Within DFT-r2SCAN, Y7ZrSi8O28 [P1] is found to have an incompressibility of 145 GPa.
Within optB86b-vdW, SiTe [Cmc21] is found to have an E_form of 0.0 eV/atom.
Within the study of a defect (r2SCAN+rVV10, against HSE06's band edges), H in an interstitial position in AgIn2AsS2 [I-4m2] is found to have a ΔH_f of the defect at E_F = E_VBM + E_g/2 in its most favorable growth limit of 0.92 eV.
Within DFT-r2SCAN, FeCo6Al3 [P21/m] is found to have an incompressibility of 195 GPa.
Within DFT-r2SCAN, LaCu5Si3 [Cmcm] is found to have a D_calc of 6.58 g/cm3, a decomposition energy (negative if stable) of 50 meV/atom, a cohesive energy of the solid of 4.51 eV/atom and a density of states at the Fermi level of 0.37 per eV per atom.
Ti5Sn3 [P63/mcm] was studied in DFT-r2SCAN, where its incompressibility equals 114 GPa.
Within r2SCAN0, Ag8Bi7CrF32 [C2/m] (remark: the magnetic order is undecided) is found to have a maximum local moment m_max of 2.46 μB and a saturation magnetization of 0.05 T.
the (10-12) MnCo3Ge2 surface [P-3m1] was studied in DFT-r2SCAN, where its surface energy σ equals 1.8 J m⁻².
A Bi dopant on a S site in α-HgS was studied in r2SCAN+rVV10, against HSE06's band edges, where its donor level below the CBM equals 1.35 eV, its acceptor ionisation energy (E_A − E_V) equals 1.28 eV, its ionization energy of the deepest defect level, measured from the nearer band edge equals 0.93 eV, its defect emission peak energy equals 0.90 eV and its classical capture barrier equals 0.52 eV.
Within DFT-r2SCAN, the (1 0 0) CePt2Au3 surface [Imm2] is found to have a vacuum work function of 4.6 eV.
Within DFT-r2SCAN, ScAuIn [F-43m] is found to have a D_calc of 8.64 g/cm3, a decomposition energy (negative if stable) of 64 meV/atom, a cohesive energy of the solid of 3.97 eV/atom and a density of states at the Fermi level of 1.09 per eV per atom.
Within DFT-r2SCAN, a neutral Mg vacancy in ScMg2Ag [F-43m] is found to have a change in net magnetic moment per vacancy of 0.00 μB.
Sr2CaP2 [Cmc21] was studied in DFT-r2SCAN, where its formation energy of the most stable exchange antisite pair equals 0.64 eV.
ZrRhCu2 [I4/mmm] was studied in DFT-r2SCAN, where its net spin moment equals 0.0 μB/atom.
ilmenite-type CdGeO3 was studied in DFT-r2SCAN, where its electron DOS mass equals 0.22 m_0, its hole density-of-states effective mass equals 12.43 m_0, its minimum energy separation to the next conduction band for states near the CBM equals 4.16 eV, its minimum directional electron effective mass equals 0.22 m_0, its electron effective mass in the heaviest direction equals 0.23 m_0 and its energy of the lowest opposite-spin conduction state above the conduction band minimum equals 0.00 eV.
Within r2SCAN with the RPA's correction, a neutral O vacancy in MgMnAlO4 [Imma] is found to have an O vacancy formation energy with RPA correction of 4.79 eV.
The (10-10) surface of Sc3V2Si3 [P63/mcm] was studied in RPBE (remark: on the Sc side of (10−10), next to Sc and V), where its activation barrier E_a for N2(ads) dissociation calculated with the RPBE functional equals 0.67 eV and its final-state energy E_FS for N2 dissociation (adjacent fragments, RPBE) equals -4.40 eV.
Y2Rh3Al [R-3m] was studied in r2SCAN+rVV10, where its D_calc equals 8.09 g/cm3, its decomposition energy (negative if stable) equals 24 meV/atom, its cohesive energy of the solid equals 5.92 eV/atom and its density of states at the Fermi level equals 0.41 per eV per atom.
Within DFT-r2SCAN, the (1 0 -1) monoclinic La2SiO5 surface is found to have a semi-local DFT electron affinity (EA) of 1.10 eV and a semilocal ionization energy of 6.21 eV.
Within DFT-r2SCAN, the (0 1 1) Hf3ZnN surface [Cmcm] is found to have a surface energy σ of 2.1 J m⁻².
MgIn2SiN4 [I-42m] was studied in DFT-r2SCAN, where its E_form equals -0.7 eV/atom.
Within DFT-r2SCAN, SrCu5Al7 [Imm2] is found to have a mean formation energy of a set of vacancies of 1.14 eV.
the (0 1 0) La5Sb4Te surface [Immm] was studied in RPBE (remark: on (010), next to La), where its RPBE activation energy for CO2 dissociation from the gas phase equals 0.54 eV, its activation barrier E_a for CO2(ads) dissociation calculated with the RPBE functional equals 1.17 eV, its CO2 dissociation TS energy (RPBE) equals 0.54 eV and its final-state energy E_FS for CO2 dissociation (adjacent fragments, RPBE) equals -0.21 eV.
Within G0W0@r2SCAN, CdRe2O8 [P-3m1] is found to have a calculated G₀W₀ gap of 7.07 eV.